| Crystal | Symmetry | System | Method | Result |
|---|---|---|---|---|
| Ga3AlP4 | P-43m | vanadium (V, which isn't a vacancy) on Ga's site, an ordered alloy | HSE06 | distance from the V atom to its nearest neighbour, P (charge -1) 2.41 Å; displacement of the V atom from the lattice site (charge -1) 0.13 Å |
| zinc-blende BP | - | vanadium at the B position | DD-RSH-CAM | distance from the V atom to its nearest neighbour, P (charge 0) 2.19 Å; displacement of the V atom from the lattice site (charge 0) 0.14 Å |